Compound & Symmetry & Case & Theory & Remark & Result \\
\hline
gaseous Sb(OMe)2⁺ & - & singlet, cation of: dimethoxoantimony & ωB97X-D3(BJ) & - & zero-point energy 2.299 eV \\
beta-silicon nitride & - & Bi-for-Si substitution, total magnetization (μB): 0 for q = -1, 1 for q = -2 & hybrid DFT (HSE06) & it has rearranged away from the named sites; such values missed their lab check & emission width at 0 K (hole capture at charge -2) 0.51 eV \\
fluorinated (-111) surface of monoclinic ZrO$_2$ with 18.0 F atoms per nm² & - & reaction Zr(HCOO)3* + F* → Zr vacancy + ZrF(HCOO)3(g) at a top Zr atom (originally bonded to already come out onto the surface, 6.4 Å from its site, and has 6 F), restructured surface, 1.33 nm² supercell & RPBE//r2SCAN+rVV10 & not checked against measurements; includes a rearrangement of the surface; the surface has many rebuilt forms, and lower ones may exist; the surface is metastable, as it has a lower form & desorption energy of the etch product 0.00 eV \\
atomic C adsorbed on Ir(111) precovered with 3.9 C per nm² & - & 1.03 nm² cell & optB88-vdW//rev-vdW-DF2 & the same calculation in rev-vdW-DF2 missed its lab check on clean surfaces; the search may have missed a lower arrangement of the layer & formation energy (against CH4(g) and H2(g)) 2.22 eV; change in adsorption energy from the clean surface (positive if weaker) 0.77 eV \\
dangling bond of N3≡Ga• type near the Si$_3$N$_4$ interface with both polar faces of GaN & - & 0.6 Å into the GaN from interface 1, the Ga face, (0001), of GaN against Si3N4, total charge 0, reaction: Ga• + H2 → Ga-H + H & DFT (r2SCAN) & one path at one site in one model; the released atom ends up bonded, not free; the H2 is bound to the site; only H's modes are counted; not checked against measurements & zero-point correction to the forward barrier (with hydrogen) -0.107 eV; zero-point correction to the forward barrier (with deuterium) -0.075 eV; zero-point correction to the reverse barrier (with hydrogen) -0.207 eV; zero-point correction to the reverse barrier (with deuterium) -0.146 eV; zero-point correction to the reaction energy (with hydrogen) 0.100 eV; zero-point correction to the reaction energy (with deuterium) 0.071 eV \\
bare Cu(111) & - & ordered monolayer of the phosphonic acid C8H19O3P (R-PO(OH)2 → RPO3H* + ½ H2, R = octyl), 4.55 molecules per nm², 1 per cell & rev-vdW-DF2 & this kind of calculation missed its lab check; such changes were mostly too negative & change in work function on coating -1.15 eV \\
amorphous Al$_2$O$_3$ surface bearing 7.2 OH groups per nm² & - & reaction O-[C4H12NSi]* + AlMe3 → O-AlMe2* + [C4H12NSi]Me (AlMe3 = trimethylaluminium) at a full inhibitor layer of bis(dimethylamino)dimethylsilane (bound by SiMe2(NMe2)2 + H* → SiC4H12N* + C2H7N; 1.8 per nm²), supercell area of 1.11 nm² & HSE06-D3(BJ)//r2SCAN+rVV10 & not checked against measurements; one patch of a glass that a learned potential made; the slab has a lower form & reaction energy (from the separated reactants to the adsorbed products) -0.69 eV; reaction energy (from the separated reactants to the separated products) -0.05 eV \\
Nb(N(CH$_3$)$_2$)3* → Nb(N(CH$_3$)$_2$)2* + N(CH$_3$)$_2$* on the Si-terminated NbSi$_2$(10-12) surface & - & - & r2SCAN+rVV10//rev-vdW-DF2 & the same calculation in rev-vdW-DF2 missed its lab check; the surface itself rearranges; the barrier may be too low, as DFT didn't follow the whole path & activation barrier from the adsorbed reactant 0.99 eV \\
ruthenium & #194 & isolated 1.35 nm thick (11-20) slab, number of atomic layers N = 10 & PBEsol on rescaled r2SCAN geometries & functionals differ widely on its moments & density of states at the Fermi level 1.19 states/(eV atom) \\
SiH* → H* + Si* on O-precovered Mo(110) (10.7 O/nm²) & - & A = 1.12 nm² & optB88-vdW//rev-vdW-DF2 & the same calculation in rev-vdW-DF2 missed its lab check on clean surfaces' barriers; the layer rearranges into a lower form than its reference; the layer has a lower arrangement that the search missed; the barrier may be far too high, as the path may not begin at the reactant's lowest pose; the layer rearranges into a higher form than its reference, and a lower one may exist; the saddle is mainly another motion than the bond's breaking & reverse activation barrier from the separately adsorbed products 0.44 eV \\
Ce-substituted Pca2₁ ZrO$_2$, 3.12% of cation sites & - & zero stress, single Zr$_{31}$CeO$_{64}$ SQS, lowest-energy unconstrained switching path found, 32 f.u. reversed & DFT-PBEsol & not checked against measurements & switching barrier 34.7 meV per formula unit \\
dehydrated a-SiO$_2$ (strained, exposed Si sites, 1.4 free OH nm⁻²) & - & O atom (in C3H5O2; bonded to C, and to Si of the surface) of reacted EtCOOH (split into C3H5O2 (on Si) and H (on O)), adsorption density 0.69 nm⁻² & r2SCAN+rVV10 & one small patch, and a learned potential made the glass; the surface is metastable, as it has a lower form; other products may be lower & bond length O-C 1.36 Å; bond length O-Si (to the surface) 1.66 Å; height above the adsorbate-free surface's top heavy atom 0.5 Å \\
ruthenium aluminide & #221 & surface step with line direction [1-11] on the (110) plane, one atomic layer in height, derived from (5 4 -1) without reconstruction, steps separated by terraces of width 10.9 Å & LDA on rescaled PBEsol geometries & such dipoles came out smaller than the few measured ones & step dipole moment per period (positive if it lowers the work function) 0.087 D \\
Ga in place of one Si atom 0.6 Å below the Si-terminated hexagonal MoSi2(10-11) surface & - & - & BEEF-vdW on rescaled rev-vdW-DF2 geometries & the same calculation in rev-vdW-DF2 missed its lab check on pure metals & substitution energy (Ga taken from gaseous GaH3 minus 3/2 H2, Si returned to solid Si) -1.39 eV; segregation energy (from the like site 4.5 Å deep, negative if this site is favored) -0.63 eV \\
rhodium thermal ALD on the Rh(211) surface by alternating Rh(CH$_2$CHCH$_2$)$_3$ and H$_2$O pulses & - & doses: 10 Pa for 2 s then 100 Pa for 10 s, with 5 s purges & a mean-field microkinetic model on optB88-vdW//rev-vdW-DF2 (worse than guessing on published processes) & this model missed its lab check; every site acts as a step edge in the model; the precursor already loosens a ligand as it lands; the model has no sink for the precursor's carbon, so any that stays limits growth; no sign that the precursor is stable & highest temperature of the ALD window (scanned from 50 to 400 °C) 400 °C \\
amorphous Si$_4$O$_5$N$_2$ network & - & one Kr atom, TS geometry, bottleneck site of one supercell, within a ring formed by 8 Si, 3 N and 5 O atoms, centred 1.86 Å from the closest atom of the undistorted network, shortest contact Kr···O = 2.57 Å & r2SCAN+rVV10 & a learned potential made the glass & harmonic wavenumber of the guest with the glass held still (highest mode) 200 cm-1; harmonic wavenumber of the guest with the glass held still (2nd highest mode) 100 cm-1 \\
thulium-doped Hf$_{0.5}$Zr$_{0.5}$O$_2$ in the polar Pca2_1 phase, Tm on 18.8% of cation sites with compensating V_O on 4.69% of O sites & - & unstressed, disorder represented by a single Hf$_{13}$Zr$_{13}$Tm$_6$O$_{61}$ quasirandom cell & r2SCAN+rVV10 & the polar phase is strongly distorted & effective coordination number of Tm 6.7; mean bond length of Tm 2.281 Å; effective coordination number of Hf 6.5; mean bond length of Hf 2.125 Å; effective coordination number of Zr 6.5; mean bond length of Zr 2.137 Å \\
amorphous SiO2 with one OH group to six Si (modelled as Si36O75H6) & - & reaction Si-OH + HF → Si-F + H2O of one molecule with one Si-OH bond, at one 1.61 Å bond picked as typical, with the attacked Si bonded to 4 O, and the leaving O to 1 H and 1 Si at an angle of 119° to the bond & PBE0-D3(BJ) on r2SCAN+rVV10 geometries & not checked against measurements; the glass is a bond-switching model & energy of the molecule beside the bond before it reacts (relative to the free gas and the empty glass) -0.36 eV \\
4H-SiC(0001), with one OH on each top Si atom & - & ordered monolayer of the aminosilane C22H49NSi (O-H* + R-SiMe2(NMe2) → O-SiMe2R* + HNMe2, R = octadecyl), 3.05 molecules per square nanometre, with 1 in the computational cell & rev-vdW-DF2 & on the hexagonally stacked one of this polytype's two terraces & number of gauche bonds in the tails 0 per cell; mean number of bonds to the surface 1 per molecule; bond length from the molecule's Si to the surface's O 1.68 Å \\
subsurface N interstitial at the Si-terminated TaSi$_2$(10-12) surface & - & N coverage of 1.0 atoms/nm², most favorable site at most 2.15 Å beneath the surface & rev-vdW-DF2 & this method missed its lab check on pure metals & absorption energy (N taken from gaseous NH3 minus 3/2 H2, negative if exothermic) 1.12 eV; energy relative to N on the surface 1.68 eV \\
gaseous Ta(NH2)4⁻ & - & singlet, anion of: tetraamidotantalum & r2SCAN-D4//ωB97X-D3(BJ) & the ion is at best metastable & electronic energy of the triplet relative to the singlet 0.28 eV \\
non-crystalline Ga-Zn oxide of metal composition Ga:Zn = 1:1 & - & O atom (neighbours Ga at 1.86 Å (which has 4 O), Ga at 1.87 Å (4 O), Zn at 2.01 Å (4 O); 2.56 Å from the defect) at interstitial H (charge 0; as H on metal; nearest metals Zn at 1.7 Å, Zn at 2.0 Å, Ga at 3.0 Å, Ga at 3.1 Å and Ga at 3.1 Å) & LAK on r2SCAN geometries & a learned potential made the glass; this form is never the stable one in HSE06 & net s spin on the atom (in its PAW sphere) 0.006 electrons; net p spin on the atom (in its PAW sphere) 0.087 electrons \\
amorphous oxide with a metal composition of In:Ga:Zn = 1:3:2 & - & O atom (neighbours Zn at 1.89 Å (which has 4 O), Zn at 1.92 Å (4 O), Zn at 2.03 Å (4 O), Ga at 2.07 Å (5 O)), sample 4, generated by quenching, no defect introduced, smeared by 1 eV, energy axis anchored to the peak position measured for ZnO & r2SCAN with half a core hole & not checked against measurements; a learned potential made the glass & peak cross-section of the O K-edge absorption (1st of 2 peaks) 1.04 Mb; peak cross-section of the O K-edge absorption (2nd of 2 peaks) 1.01 Mb \\
TaN & P-6m2 & (11-20) surface, WC-type structure, 16.1 Å slab, relaxed in the 1×1 cell, cut between atomic planes 1.47 Å apart, with Ta and N outermost on both sides, for the N atom 1.38 Å below the outermost atom & DFT (r2SCAN) & r2SCAN probably overstates the clean faces' magnetism & outward displacement from the bulk site 0.01 Å; lateral displacement from the bulk site 0.02 Å; Bader charge -1.67 e; shortest N-Ta distance 2.219 Å; atomic magnetic moment 0.00 μB \\
wurtzite ZnO & P63mc & Mg on Zn's site & DD-RSH-CAM & a charge may not be stable; the host's gap may be too wide & transition level above valence band (+2/0) 0.16 eV; transition level below conduction band (+2/0) 3.78 eV \\
cubic BAs & F-43m & Fe on B's site, charge +1, no free-carrier scattering, 1e20 defects/cm³ & HSE06 (partly with r2SCAN force constants) + T-matrix and Boltzmann transport & the same calculation in r2SCAN missed its lab check on dopants that give free carriers; from a small supercell, whose images affect the defect strongly & mean phonon-defect scattering rate (1.5 THz) 0.33 ns⁻¹; mean phonon-defect scattering rate (2 THz) 1.2 ns⁻¹; mean phonon-defect scattering rate (3 THz) 23 ns⁻¹; mean phonon-defect scattering rate (4 THz) 120 ns⁻¹; mean phonon-defect scattering rate (6 THz) 63 ns⁻¹; mean phonon-defect scattering rate (8 THz) 33 ns⁻¹ \\
hydroxyl-terminated bixbyite In$_2$O$_3$(111) with 3.4 bridging OH groups per square nanometer & - & band of the skeletal bend at OH bonded to three In (mixed with the skeletal bend at In bonded to six O; one mode per cell) at the reacting site after the step O-H* + HfCl4 → O-HfCl3* + HCl, simulation cell of 1.8 nm² & DFT-PBEsol & not checked against measurements; the product may have lower forms; less sure, as it couples to atoms that were held & infrared intensity (per cell, field normal to the surface) 5.3 km/mol \\
Fe(110) single-crystal surface & - & - & RPBE & - & d-band centre of top-layer Fe relative to the Fermi level -0.70 eV \\
Ge(110) covered with hydrogen except at the reacting site & - & band of the Si-H stretch of SiH2 bonded to Ge and Si (2 modes per cell) at the reacting site after the step Si2H6(g) → Si2H5* + H* (at two bonded surface atoms (bare Ge and bare Ge)), simulation cell of 1.4 nm² & DFT-PBEsol & not checked against measurements; the product may have lower forms & infrared intensity (per cell, field normal to the surface) 6.1 km/mol \\
aqueous-phase reaction of water with SiH$_2$(OH)–OSiH$_3$ (hydrogen silsesquioxane cluster model) that breaks the Si–O bond & - & associative reaction in pure water with 3 more waters included explicitly & ωB97M-V/SMD//B3LYP-D4 & this method missed its lab check; in ωB97M-V/SMD it lies below a neighboring minimum, so is no barrier from that side & Gibbs energy of the first transition state relative to the separated reactants (Si-O forms and 2 H transfers, 25 °C) 79.2 kJ/mol; Gibbs energy of the second transition state relative to the separated reactants (Si-O breaks and H transfer, 25 °C) 79.1 kJ/mol \\
hydroxylated (-111) face of monoclinic-phase HfO$_2$ bearing 2.3 terminal and 2.3 bridging OH groups per square nanometer & - & surface Hf atom (bonded to 6 O, and to N of the adsorbate; 1.5 Å below the adsorbate-free surface's top heavy atom; one of 2 alike) beside intact adsorbed SiH2(NHtBu)2, adsorption density 0.76 nm⁻² & r2SCAN ΔSCF on r2SCAN+rVV10 geometries & its lab check passed, but had no case like this; its calibration, in a metal, may not carry over; less sure for a transition metal in a compound & core-level Hf 4f7/2 binding energy (from the vacuum level of the adsorbate-free surface, calibrated to one measured line) 21.28 eV \\
pair of neutral Al and Ar atoms in vacuum & - & lowest-energy spin-unrestricted solution found & scalar-relativistic r2SCAN & - & expectation value of S² (0.9 Å apart) 0.83; expectation value of S² (1 Å apart) 0.79; expectation value of S² (1.1 Å apart) 0.78; expectation value of S² (1.2 Å apart) 0.77; expectation value of S² (1.3 Å apart) 0.77; expectation value of S² (1.4 Å apart) 0.77 \\